DFT results

When the (11-20) face of SrSbAsO₆ (P312, #149) (slab thickness = 7.7 Å) is calculated with HSEsol (remark: doubtful: it includes the strain energy of another functional's geometry), the surface energy is 1.20 J/m2. We ran r2SCAN meta-GGA on the (111) surface of Mg2RuH6 (Fm-3m) (7.6 Å film) and found that its surface energy is 0.54 J/m2. We ran DFT (PBEsol) on the (1 0 0) face of SmMnSi (P4/nmm, #129) (slab thickness = 3.9 Å) and found that its surface energy is 1.49 J/m2. When the (101) surface of HfTiSi (P4/nmm) (9.9 Å film) is calculated with rev-vdW-DF2 (remark: doubtful: it includes the strain energy of another functional's geometry), the surface energy is 2.78 J/m2.